YPt2Ga2 (space group P4/nmm); r2SCAN (remark: metallic, and in good metals electrons carry most of the heat); B/G 5.32; speed of sound (longitudinal) 4.00 km/s; transverse acoustic velocity 1.55 km/s; average acoustic velocity 1.76 km/s; θ_D 199 K; κ_min 0.57 W m⁻¹ K⁻¹